Simulation summary

- tetragonal BaLa5Te8 (space group I-4): PBEsol bulk modulus B0 54 GPa
- tetragonal CoGaSc2 (space group P4/mmm): LDA softest optical mode frequency at q = 0 (negative if unstable) 130.9 1/cm